Calculated properties

optB88-vdW//rev-vdW-DF2 predicts that scission of surface-bound CH2C(C)CCHCHC into surface-bound CCHCHC and CH2CC on Ru(0001) (remark: not checked against measurements) has a reaction energy (each species adsorbed separately) of -0.29 eV.
r2SCAN+rVV10//rev-vdW-DF2 gives the decomposition of adsorbed BHN(C(CH3)(NCH3))(CH3) to adsorbed N,N'-dimethylacetamidinate and adsorbed BH over Cu(111) (Me-amd: N,N'-dimethylacetamidinate) (remark: not checked against measurements) a reaction energy (each species adsorbed separately) of 0.87 eV.
r2SCAN+rVV10 gives the etch step CCl4(g) → CCl2 (on 2 Ni) + 2 Cl (each on 1 Si), where the CCl2 is held only through its Cl, with no bond from its C to the surface (CCl4 breaking its C-Cl bond) on pristine NiSi(010) (Pnma, b < a, c) (surface unit cell of 1.13 nm²) (remark: not checked against measurements; a far lower form of the product probably exists; a structure isn't fully relaxed; the surface is metastable, as it has a lower form) a reaction energy (from the separated reactants to the product) of -2.41 eV.
r2SCAN+rVV10 predicts that the etch step *NbCl + *Cl → NbCl2(g) (the Nb is an adatom, and takes Cl from the terrace) on Nb(110) with its terrace covered by 0.8 Cl per nm² (surface unit cell of 1.23 nm²) (remark: not checked against measurements) has a reaction energy (to the adsorbed products, before desorption) of 0.10 eV.
HSE06-D3(BJ)//r2SCAN+rVV10 with a CCSD(T) cluster correction gives the etch step (*O)3Si(CH3) + HF(g) + NH3(g) → (*O)3SiF + CH4(g) + NH3(g) (HF replacing CH3, with NH3 as the proton's relay) on a-SiO2 with 4.1 Si-CH3 groups/nm² (Si center with bond distances of 1.61, 1.64 and 1.66 Å to O and 1.84 Å to C before reaction, 1.84 Å bond cleaved, 1.45 nm² simulation cell) (remark: not checked against measurements; may include the release of crowding strain; one patch of a glass that a learned potential made; one site of one small amorphous model) a reaction energy (from the separated reactants to the separated products) of -1.67 eV, a reaction energy (from the separated reactants to the adsorbed products, before desorption) of -1.98 eV and a desorption energy of both gaseous products of 0.31 eV.
RPBE//rev-vdW-DF2 gives H loss from cyclo[CH2CH2CH2CH2CH2CH2]* to the surface, giving cyclo[CH2CH2CH2CH2CH2CH]* + H*, on Mo(110) (remark: not checked against measurements) a reaction energy (each species adsorbed separately) of -0.13 eV.
RPBE//r2SCAN+rVV10 gives the etch step *WO2 + *F → WO2F(g) (the W is an adatom, and takes F from the terrace) on W(110) with its terrace covered by 3.5 F per nm² (surface unit cell of 1.13 nm²) (remark: not checked against measurements; the open-shell product is less sure) a reaction energy (to the separated products) of 3.52 eV and a desorption energy of the gaseous product of 3.80 eV.
r2SCAN+rVV10//rev-vdW-DF2 gives the reaction AlI* + H* → Al* + HI* on Al/Ni-terminated NiAl(110) (remark: this method puts whole depositions too far uphill) a reaction energy (each species adsorbed separately) of 2.45 eV.
optB88-vdW//rev-vdW-DF2 predicts that the reaction NH3* + O* → NH2* + OH* on the Ir(111) surface (remark: not checked against measurements) has a reaction energy (each species adsorbed separately) of 0.59 eV.
rev-vdW-DF2 predicts that the reaction Al(N(CH3)2)2(Cp)* → Al(N(CH3)2)(Cp)* + N(CH3)2* on Al-terminated θ-CuAl2(001) (remark: this method puts whole depositions too far uphill) has a reaction energy (each species adsorbed separately) of -0.01 eV.
PBE0-D3(BJ) on r2SCAN+rVV10 geometries gives the reaction Si-CH3 + H2O → Si-OH + CH4 of one molecule with one Si-CH3 bond in organosilicate glass (SiCOH) with CH3/Si = 1/3 (Si30C10O55H30 model) (at one 1.83 Å bond picked as typical, with the attacked Si bonded to O at 1.61, O at 1.63, O at 1.65 and C at 1.83 Å, and the leaving C to 3 H and 1 Si at angles of 110°, 111° and 112° to the bond) (remark: the same calculation in r2SCAN+rVV10 missed its lab check on reaction energies; the glass is a bond-switching model) a reaction energy (from the free gas and the empty glass, with the by-product removed to the gas, negative if favourable) of -0.98 eV.
r2SCAN+rVV10//rev-vdW-DF2 predicts that the elementary step Nb(CO)2* + * → Nb(CO)* + CO* on Si-terminated NbSi2(10-12) (remark: this method puts whole depositions too far uphill; the surface itself rearranges) has a reaction energy (each species adsorbed separately) of -0.19 eV.
rev-vdW-DF2//r2SCAN+rVV10 gives the reaction H* + H* → H2(g) (recombinative desorption) at neighbouring atoms of two dimers in one row (Si-H and Si-H) on hydrogen-covered silicon (001)-2×1 surface with a single subsurface carbon atom immediately under the reacting site (surface cell area 2.36 nm²) (remark: not checked against measurements) a reaction energy (to the separated products) of 2.28 eV, a reaction energy (to the adsorbed products, before desorption) of 2.20 eV and a desorption energy of the gaseous product of 0.08 eV.
rev-vdW-DF2 gives the reaction Al(CH3)3Cl* + Rh(PF3)2* → Rh(CH3)(PF3)2* + Al(CH3)2Cl* on Al/Rh-terminated RhAl(110) (remark: this method puts whole depositions too far uphill; a pose with a barely broken bond is lower) a reaction energy (each species adsorbed separately) of -0.13 eV.
optB88-vdW//r2SCAN+rVV10 predicts that the reaction Hf(NMe2)4 → Hf(NMe2)3* + NMe2* (Hf(NMe2)4 = tetrakis(dimethylamido)hafnium) at a full inhibitor layer of acetylacetone (enol) (bound by Hacac → C5H7O2* + H*; 2.6 per nm²) on bare C54-TiSi2(001) (1.57 nm² cell) (remark: not checked against measurements; the slab has a lower form) has a reaction energy (from the separated reactants to the adsorbed products) of 2.22 eV.
r2SCAN+rVV10 gives the reaction Si-C + HF → Si-F + H-C of one molecule with one Si-C bond in organosilicate glass (SiCOH) with 25% of its bridges as Si-CH2-Si (Si32C16O48H32 model) (one bond chosen for a low TS, 1.86 Å long, coordination 2 O + 2 C at the attacked Si and 2 H + 2 Si at the leaving C, angles to the bond at that C 105°, 106°, 126°) (remark: this method missed its lab check on reaction energies; the glass is a bond-switching model) a reaction energy (from the free gas and the empty glass, negative if favourable) of -1.45 eV.
RPBE//r2SCAN+rVV10 gives the reaction O-H* + O-SiH2(NHtBu)* → (O)2SiH2* + tBuNH2 (later ligand exchange; following O-H* + SiH2(NHtBu)2 → O-SiH2(NHtBu)* + tBuNH2; the grafted Si is bonded to one O of the surface) on amorphous InGaZnO4 with 6.9 OH groups per square nanometer (surface cell area 1.16 nm²) (remark: not checked against measurements; may be largely strain; one patch of a glass that a learned potential made) a reaction energy (to the adsorbed products, before desorption) of 0.63 eV.
RPBE//r2SCAN+rVV10 predicts that the reaction In (second layer) + Si (top layer) → In (top layer) + Si (second layer) (direct exchange between the top two layers; the two bonded atoms swap places directly, with no adatom or vacancy to help) on clean Si(001)-2×1, strained by −1.5% in its plane (2.29 nm² cell) (remark: not checked against measurements; its electronic state is in doubt; the surface rearranged as it relaxed) has a reaction energy of -0.83 eV.
HSE06-D3(BJ)//r2SCAN+rVV10 gives the reaction Hf(NMe2)4 → HfC8H24N4(H2)* (in which the surface's O-H bond parts, with what it took from the surface in brackets; Hf(NMe2)4 = tetrakis(dimethylamido)hafnium) on amorphous Ta2O5 surface bearing 4.7 OH groups per nm² (1.27 nm² surface unit cell) (remark: not checked against measurements; one patch of a glass that a learned potential made; the slab has a lower form) a reaction energy (from the separated reactants to the adsorbed products) of -3.31 eV.
optB88-vdW//rev-vdW-DF2 gives the reaction step Ta(NH3)Cl3(ad) → Ta(HCl)(NH2)Cl2(ad) over ε-TaN(10-11) with nitrogen termination (remark: this method puts whole depositions too far uphill) a reaction energy (each species adsorbed separately) of 1.33 eV.
RPBE//rev-vdW-DF2 predicts that C2H4* → CH2CH* + H* on the Si-terminated CoSi2(111) surface (remark: not checked against measurements) has a reaction energy (each species adsorbed separately) of -0.14 eV.
RPBE//rev-vdW-DF2 gives *CH3CH(CH3)OH → *CH3CH(CH3)O + *H on the N/Ti-terminated TiN(100) facet (remark: not checked against measurements) a reaction energy (each species adsorbed separately) of -0.25 eV.
HSE06-D3(BJ)//r2SCAN+rVV10 predicts that the reaction C2H2(g) → C2H2* (addition to dangling bonds; one C atom bonds to each site) at the two atoms of the upper terrace's last dimer (bare Si and bare Si) on clean Si(001)-2×1 with rebonded SB steps (4.73 nm² cell) (remark: not checked against measurements; the steps were kept buckled, though a level form with spins is lower in some methods) has a reaction energy (from the separated reactants to the product) of -3.07 eV.
PBE0-D3(BJ) on r2SCAN+rVV10 geometries gives the reaction Si-H + CH3OH → Si-OCH3 + H2 of one molecule with one Si-H bond in a-SiCN:H with 39 at.% H (modeled as Si36N22C28H54) (at one 1.49 Å bond picked for a low product, with the attacked Si bonded to 1 H, 1 N and 2 C, and the leaving H to 1 Si) (remark: the same calculation in r2SCAN+rVV10 missed its lab check on reaction energies; the glass is a bond-switching model) a reaction energy (from the free gas and the empty glass, with the by-product removed to the gas, negative if favourable) of -1.11 eV.